DFT results

Fe in Fm-3m
functional: PBEsol
remark: doubtful
net spin moment: 0.42 μB/atom
experiment: Fe (bcc α): saturation moment per atom 2.2 μB

MoO6SnSr in P312
functional: PBE
calculated minimum direct energy gap: 2.061 eV

AuLiTe in Fddd, +3% uniaxial strain along [010]
functional: HSE06@PBE
calculated minimum direct energy gap: 2.253 eV

GeTe2Zn in P4/mmm, on the lattice of ZnCdTe2
functional: PW91
DOS near EF (about ±0.2 eV): 0.259 states/eV per atom
average vF: 5.439 10⁵ m/s

Al2AsP in R3m, -0.75% uniaxial strain along [11-20]
functional: RPBE
calculated bandgap energy: 1.43 eV

AlGa2In3N6 in P3m1
functional: PET-OMat-S (machine-learned potential)
lowest zone-center optical phonon frequency (negative if imaginary): 54.23 cm-1

GeLa2O7Si in Cm
functional: MACE-MPA-0 (machine-learned potential)
remark: without LO-TO splitting
highest optical phonon frequency at Γ: 914 cm-1

Cd3MgSe7Zn3 in R3m, +4.5% biaxial strain in the (0001) plane
functional: LAK
effective mass of electrons: 0.15 mₑ